Calculated properties

With r2SCAN+rVV10, we obtain for a neutral Te vacancy in Ca4Bi2Te (I-42d) (Te-rich) an energy of formation with atoms fixed at their unrelaxed positions of 4.44 eV and a net moment change of 0.0 μ_B.
Calculations on a neutral Pd vacancy in NiPd3Si4 (P21/m) (site 2e at 0.01 0.25 0.66, Pd-rich) with DFT (r2SCAN) yield an energy of formation with atoms fixed at their unrelaxed positions of 2.55 eV and a net moment change of 0.0 μ_B.
With DFT (r2SCAN), we obtain for neutral Va_Se in ZnSe (at the Se-rich extreme) an energy of formation with atoms fixed at their unrelaxed positions of 4.59 eV and a net moment change of 0.0 μ_B.
With DFT (r2SCAN), we obtain for neutral Va_Sn in TbRhSn (P-62m) (at the Sn-rich extreme) an energy of formation with atoms fixed at their unrelaxed positions of 2.74 eV and a change in total magnetization ΔM (4f moments not counted) of 0.0 μ_B.
Calculations on neutral Va_Gd in GdVO4 (I4_1/amd) (at the Gd-rich extreme) with DFT (r2SCAN) yield an energy of formation with atoms fixed at their unrelaxed positions of 17.04 eV and a net moment change of 6 μ_B.
Calculations on neutral Va_P in SrPd2P4 (Fddd) (at the P-rich extreme) with DFT (r2SCAN) yield an energy of formation with atoms fixed at their unrelaxed positions of 1.96 eV and a net moment change of 0.0 μ_B.
With DFT (r2SCAN), we obtain for neutral Va_Au in Sc8PtAu2 (C2/m) (at the Au-rich extreme) an energy of formation with atoms fixed at their unrelaxed positions of 3.90 eV and a net moment change of 0.4 μ_B.
Calculations on neutral Va_O in ordered Ga1.5Al0.5O3 (R-3) (Wyckoff site 18f, x = 0.0, y = 0.3, z = 0.38, O-rich chemical potential) with DFT (r2SCAN) yield an energy of formation with atoms fixed at their unrelaxed positions of 5.96 eV and a net moment change of 0.0 μ_B.
With DFT (r2SCAN), we obtain for neutral Va_O in SnTa2O6 (C2/c) (Wyckoff site 8f, x = 0.07, y = 0.08, z = 0.59, O-rich chemical potential) an energy of formation with atoms fixed at their unrelaxed positions of 5.96 eV and a net moment change of 0.0 μ_B.
With DFT (r2SCAN), we obtain for neutral Va_Ir in MgIr3Si7 (R-3c) (at the Ir-rich extreme) an energy of formation with atoms fixed at their unrelaxed positions of 4.57 eV and a net moment change of 0.0 μ_B.
Calculations on a neutral Ag vacancy in Sc3AgAu2 (P4/mmm) (Ag-rich) with DFT (r2SCAN) yield an energy of formation with atoms fixed at their unrelaxed positions of 1.41 eV and a net moment change of 0.0 μ_B.
With DFT (r2SCAN), we obtain for a neutral C vacancy in Ta5VC6 (C2/m) (site 8j at 0.25 0.33 0.75, C-rich) an energy of formation with atoms fixed at their unrelaxed positions of 0.78 eV and a net moment change of 0.4 μ_B.
Calculations on neutral Va_K in KH2PO4 (Fdd2) (at the K-rich extreme) with DFT (r2SCAN) yield an energy of formation with atoms fixed at their unrelaxed positions of 6.47 eV and a net moment change of 1 μ_B.
With r2SCAN+rVV10, we obtain for neutral Va_Ba in BaPtSb (P-6m2) (at the Ba-rich extreme) an energy of formation with atoms fixed at their unrelaxed positions of 4.98 eV and a net moment change of 0.0 μ_B.
With DFT (r2SCAN), we obtain for neutral Va_Zn in SrZn2 (P6_3/mmc) (Zn-rich environment, lattice site 6h, frac. coords 0.85 0.69 0.25) an energy of formation with atoms fixed at their unrelaxed positions of 1.02 eV.
Calculations on neutral Va_Cu in Ba2NiCuP2 (P-6m2) (at the Cu-rich extreme) with DFT (r2SCAN) yield an energy of formation with atoms fixed at their unrelaxed positions of 1.17 eV and a net moment change of 0.0 μ_B.
With r2SCAN+rVV10, we obtain for neutral Va_Se in ordered Mg0.2Hg0.4Cd0.4Se (I-4m2) (2c position, (x, y, z) = (0, 0.5, 0.25), selenium-rich environment) an energy of formation with atoms fixed at their unrelaxed positions of 2.43 eV and a net moment change of 0.0 μ_B.
Calculations on neutral Va_Si in VNiSi (Pnma) (at the Si-rich extreme) with DFT (r2SCAN) yield an energy of formation with atoms fixed at their unrelaxed positions of 3.86 eV and a net moment change of 1.1 μ_B.
With r2SCAN+rVV10, we obtain for neutral Va_Te in ordered Mg0.5Cd0.5Te (Pmc2_1) (Wyckoff position 2a at (0, 0.16, 0.63), Te-rich limit) an energy of formation with atoms fixed at their unrelaxed positions of 4.09 eV and a net moment change of 0.0 μ_B.
Calculations on neutral Va_As in LaFe2AsN (Cmcm) (at the As-rich extreme) with DFT (r2SCAN) yield an energy of formation with atoms fixed at their unrelaxed positions of 3.34 eV and a net moment change of 0.0 μ_B.
With r2SCAN+rVV10, we obtain for a neutral Zn vacancy in Cd3ZnTe4 (P-43m) (Zn-rich) an energy of formation with atoms fixed at their unrelaxed positions of 2.92 eV and a net moment change of 0.0 μ_B.
Calculations on a neutral Sb vacancy in SrZn2Sb2 (P-3m1) (Sb-rich) with r2SCAN+rVV10 (remark: ends as Zn on Sb's site beside a vacancy of Zn) yield an energy of formation with atoms fixed at their unrelaxed positions of 3.32 eV.
With r2SCAN+rVV10, we obtain for neutral Va_Ga in CuAu-I-type GaSb0.5As0.5 (at the Ga-rich extreme) an energy of formation with atoms fixed at their unrelaxed positions of 3.07 eV.
Calculations on neutral Va_Cu in thiospinel CuIr2S4 (Fd-3m) (at the Cu-rich extreme) with DFT (r2SCAN) yield an energy of formation with atoms fixed at their unrelaxed positions of 1.56 eV and a net moment change of 0.0 μ_B.
With DFT (r2SCAN), we obtain for neutral Va_O in inverse spinel Zn2SnO4 (Imma) (O-rich environment, lattice site 8h, frac. coords 0 0.02 0.23) an energy of formation with atoms fixed at their unrelaxed positions of 4.60 eV and a net moment change of 0.0 μ_B.
With DFT (r2SCAN), we obtain for neutral Va_As in Cu3AsSe4 (I-42m) (at the As-rich extreme) an energy of formation with atoms fixed at their unrelaxed positions of 1.94 eV and a net moment change of 0.0 μ_B.
Calculations on neutral Va_Ga in Cr3GaN (P-4m2) (at the Ga-rich extreme) with DFT (r2SCAN) yield an energy of formation with atoms fixed at their unrelaxed positions of 1.83 eV and a net moment change of 0.0 μ_B.
With r2SCAN+rVV10, we obtain for neutral Va_Cs in Cs2SnSe2S (C2/m) (4i site at (0.3, 0, 0.18), Cs-rich conditions) an energy of formation with atoms fixed at their unrelaxed positions of 4.50 eV and a net moment change of 0.8 μ_B.
With DFT (r2SCAN), we obtain for a neutral Ga vacancy in Ca3Ga2N4 (C2/c) (Ga-rich) an energy of formation with atoms fixed at their unrelaxed positions of 6.36 eV and a net moment change of 1 μ_B.
Calculations on neutral Va_Si in Ti7SiN8 (Fm-3m) (at the Si-rich extreme) with DFT (r2SCAN) yield an energy of formation with atoms fixed at their unrelaxed positions of 1.49 eV and a net moment change of 0.0 μ_B.
Calculations on neutral Va_Fe in L12 Fe3Ga (at the Fe-rich extreme) with DFT (r2SCAN) yield an energy of formation with atoms fixed at their unrelaxed positions of 1.76 eV and a net moment change of -1.6 μ_B.
With DFT (r2SCAN), we obtain for neutral Va_Ba in Ba2CaPd3O6 (Fmmm) (Wyckoff site 8f, x = 0.25, y = 0.25, z = 0.25, Ba-rich chemical potential) an energy of formation with atoms fixed at their unrelaxed positions of 8.08 eV and a net moment change of 2 μ_B.